First-principles data

copper magnesium oxide (Cu2MgO4) (space group I4_1/a), Cl substituting for O (Cl_O) by r2SCAN with HSE06 band edges => transition level above valence band (+1/0) 2.00 eV, transition level below conduction band (+1/0) 0.12 eV
hafnium oxide (HfO2) (space group Pca2_1), vacancy-vacancy pair (Va_O–Va_Hf) by PBE0 => transition level above valence band (-2/-3) 5.52 eV